formula & symmetry & case & method & E$_{SS}$ − E$_{V}$ (filled surface states) [eV] & mean in-plane tensile surface stress [N/m] \\
\hline
(103)-oriented La$_{2}$MgO$_{4}$ surface & I4/mmm, #139 & terminated by a half layer of O over O and La & r2SCAN & 0.39 & -0.8 \\